{"compound": "α-Al2O3", "space_group": "R-3c", "system": "S incorporated on the O sublattice, charge +1, spin 1/2, about C2 symmetry, nucleus: Al with 6 O at 1.84 to 2.06 Å, 4.74 Å from the atom with the most spin, mean of 2 alike", "method": "DD-PBE0 on HSE06 geometries", "remark": "this charge is never the stable one; the isotropic part lacks core polarization", "isotropic component of the aluminum-27 hyperfine interaction [MHz]": 1.98, "²⁷Al anisotropic hyperfine constant b (A∥ = a + 2b) [MHz]": 1.02}
{"compound": "AlN", "system": "complex of Ga incorporated on the Al sublattice and a missing N atom, charge +2, spin 1/2, about Cs symmetry, nucleus: Al with 4 N at 1.87 to 1.92 Å, 6.35 Å from the atom with the most spin, mean of 2 alike", "method": "HSE06", "remark": "rough, as it's sensitive to the k-mesh; the isotropic part lacks core polarization", "isotropic component of the aluminum-27 hyperfine interaction [MHz]": 8.64, "²⁷Al anisotropic hyperfine constant b (A∥ = a + 2b) [MHz]": 0.46}